Simulation summary

We ran r2SCAN+rVV10 on Pb2ZrSe4 (lead zirconium selenide) in Pbam, no. 55 and found that its magnetic moment per atom is 0.00 μ_B/atom.
When CaCeGe2 (calcium cerium germanide) in Cmcm, no. 63 is calculated with r2SCAN+rVV10, the bulk modulus B is 61 GPa.
When CuMn31N32 (copper manganese nitride) in I4/mmm, no. 139 is calculated with DFT-r2SCAN, the average volume per atom is 9.2 Å³ per atom.
When the (010) surface plane of La-Pd-Cu compound La3Pd2Cu3 in Cmcm, no. 63 is calculated with DFT-r2SCAN, the work function is 2.81 eV.
When the (112) surface plane of Hg4In5Se (mercury indium selenide) in R-3m, no. 166 is calculated with r2SCAN+rVV10, the surface energy is 0.51 J/m^2.
We ran DFT-r2SCAN on La2NiP (lanthanum nickel phosphide) in Cmcm, no. 63 and found that its Wulff-shape surface energy Σγ_hkl A_hkl/ΣA_hkl is 0.72 J/m^2, its particle flatness (Wulff model) is 1.206, its degree of elongation of the equilibrium particle shape is 1.02 and its formation energy of a 5 nm nanoparticle is -0.836 eV per atom.
We ran r2SCAN+rVV10 on Ca2NiGe2 in C2/m and found that its calculated E_gap is 0.00 eV.
We ran DFT-r2SCAN on hexagonal V2N and found that its bulk modulus B is 287 GPa.
We ran r2SCAN+U+rVV10 on MnCrSeO6 in P21212 and found that its max. atomic moment is 4.14 Bohr magnetons, its J_s is 0.00 T and its energy of the lowest non-ferromagnetic order relative to the ferromagnetic state is -8 meV per magnetic atom.
When the Fe-Co compound Fe2Co in I4/mmm, no. 139 is calculated with DFT-r2SCAN, the G is 105 GPa and the modulus of elasticity in tension is 268 GPa.
When the (010) surface plane of Zr-Rh-Cu compound ZrRhCu2 in Pmmn, no. 59 is calculated with the study of adsorption in HSE06 (starting from r2SCAN's structures), the energy of hydrogen adsorption with the Heyd–Scuseria–Ernzerhof (HSE06) functional is -0.744 eV.
When YCo12B6 in R-3m is calculated with DFT-r2SCAN, the ΔE_f is -0.25 eV per atom.
When the (1-11) surface plane of MnPd15Se32 (manganese palladium selenide) in P-1, no. 2 is calculated with DFT-r2SCAN, the surface energy is 0.57 J/m^2.
When CdInBr3 (cadmium indium bromide) in Pnma, no. 62 is calculated with DD-r2SCANH with spin-orbit coupling, the calculated E_gap is 3.52 eV.
When Cs6CdSe4 (cesium cadmium selenide) in P6_3mc, no. 186 is calculated with DFT-r2SCAN, the magnetic moment per atom is 0.00 μ_B/atom.
We ran r2SCAN+rVV10 on cubic SrSnO3 in Pm-3m, no. 221 and found that its vertical energy gap from the conduction band edge to the next band up is 3.51 eV, its smallest energy separation to the next band among states near the valence band maximum is 0.00 eV, its effective hole mass m_h* along the direction of smallest mass is 1.85 m_0, its highest hole effective mass in any crystal direction is 1.85 m_0, its depth of the highest opposite-spin valence state below the valence band maximum is 0.00 eV and its VB1–VB2 splitting at the VBM is 0.00 eV.